Computed values

crystal; space group; system; theory; remark; Sr 3d ΔBE (initial state, defective minus perfect crystal, 8-atom average at 3.4 Å from the defect center) [eV]; Ti 2p ΔBE (initial state, defective minus perfect crystal, 3-atom average at 3.9 Å from the defect center) [eV]
tetragonal SrTiO3; I4/mcm; Sc on Ti's site, charge -1; r2SCAN; such values missed their lab check, which had only other elements; 0.06; -0.14